Calculated properties

Within r2SCAN+rVV10, ordered Mg₀.₅Hg₀.₂₅Zn₀.₂₅Te₀.₅S₀.₅ in No. 42 (remark: doubtful: it includes the strain energy of another functional's geometry) is found to have a Mg₂HgZnS₄–Mg₂HgZnTe₄ mixing energy (I4̄2m endmembers as reference) of 40.15 meV atom⁻¹.